Computed values

Zr<sub>2</sub>CS MAX phase, Hf<sub>Zr</sub>, 1 in 16 | r²SCAN | substitution energy E<sub>sub</sub>: 0.09 eV